First-principles data

## monoclinic ferric arsenate
r2SCAN+U and HSE06 results
highest polar longitudinal frequency: 990 cm-1

## C15 YIr2
DFT-r2SCAN results
plasma energy: 2.6 eV
root mean square Fermi speed: 0.30 ×10⁶ m/s
states of both spins at Fermi level: 0.50 per eV per atom
electron phonon coupling lambda: 0.35
transport electron phonon coupling: 0.42
phonon energy below which half of the transport coupling lies: 11 meV

## monoclinic germanium arsenide (C2/m)
r2SCAN + SOC results
remark: The undoped crystal's own electrons and holes change the coefficient by 10 μV/K or more up to 10¹⁹ per cm³ at 900 K, and the second set's often at heavier doping and lower temperature too. Those values hang on the gap, and on giving electrons and holes the same relaxation time. r2SCAN usually makes a gap too narrow. HSE06 gives these bands a gap of 0.93 eV
undoped Seebeck coefficient (best conducting, 600 K): 196 μV/K
undoped Seebeck coefficient (best conducting, 900 K): 169 μV/K
undoped Seebeck coefficient (second, 600 K): -233 μV/K
undoped Seebeck coefficient (second, 900 K): -141 μV/K
undoped Seebeck coefficient (third, 600 K): -691 μV/K
undoped Seebeck coefficient (third, 900 K): -556 μV/K

## BaNb8O14 (Pbam), at 600 K
DFT-r2SCAN results
frequency below which heat is carried (50%): 60 cm-1
frequency below which heat is carried (90%): 184 cm-1

## LaPdGa6 (P4/mmm), Pd 3d5/2 core level
DFT-HSE06 results
binding energy from the Fermi level: 335.04 eV

## Cu2Sc2Ge4O13 (P2_1/m), at 600 K
DFT-r2SCAN results
cubic forces at classical thermal displacements percent of harmonic: 21
four phonon percent of heat carrying phonons scattering: 25
tunnelling percent of conductivity: 40

## barium aluminum tantalate (Ba2AlTaO6) (Fm-3m), at 300 K
DFT-r2SCAN results
median free path (heat carriers): 49 nm
median speed (heat carriers): 3.3 km/s
median lifetime (heat carriers): 13 ps

## Ba2AuAs (Fm-3m), negative charge carriers (e⁻)
r2SCAN + SOC results
remark: The undoped crystal's own electrons and holes change the coefficient by 10 μV/K or more up to 10¹⁹ per cm³ at 900 K, and the second set's often at heavier doping and lower temperature too. Those values hang on the gap, and on giving electrons and holes the same relaxation time. r2SCAN usually makes a gap too narrow. HSE06 gives these bands a gap of 0.86 eV
Seebeck coefficient at 900 K (doping 1e+18 per cm³): -289 μV/K
Seebeck coefficient at 900 K (doping 1e+19 per cm³): -406 μV/K
Seebeck coefficient at 900 K (doping 1e+20 per cm³): -230 μV/K
Seebeck coefficient at 900 K (doping 1e+21 per cm³): -84 μV/K